lead(II) oxide (PbO) (space group Pmn21, #31), biaxial ε∥ = -0.8%, (010) plane by DFT-LDA (remark: doubtful) => lowest optical phonon frequency at Γ (imaginary shown as negative) 53.30 cm⁻¹